{"formula": "argutite (GeO₂)", "case": "-1.2% biaxial strain in the (001) plane", "xc": "DFT-PBEsol", "out-of-plane strain normal to (001) [%]": 0.795}
{"formula": "LiBiS₂", "sg": "P4/mmm", "case": "+2.25% biaxial strain in the (001) plane", "xc": "DFT-PBE", "out-of-plane strain normal to (001) [%]": -0.534}